Calculated properties

WC run on tetragonal MgYSc(001) surface in P4/nmm, 13.8 Å film finished: density of states within about 0.2 eV of the Fermi level = 1.887 states/eV per atom
BEEF-vdW run on tetragonal RuZn3(100) surface in I4/mmm, 9.3 Å film (remark: doubtful: it includes the strain energy of another functional's geometry) finished: surface energy = 1.60 J/m²
PET-OMat-S (machine-learned potential) run on Mg2Cd5ZnS8 in Cm, neutral S vacancy (site 6 of 8), 32-atom cell, from the pure elements finished: formation energy = 3.12 eV
HSE06+D3(BJ) run on ScSb3Se4Te2 in P1, neutral Sb vacancy (site 3 of 3), 30-atom cell (remark: doubtful: the moment doesn't fit the electron count, so bands are partly filled on this k-mesh) finished: calculated widest gap near the Fermi level = 1.004 eV, calculated gap between filled and empty levels = 0.000 eV, net spin moment of the cell = 0.752 μB, largest spin moment on one atom = 0.223 μB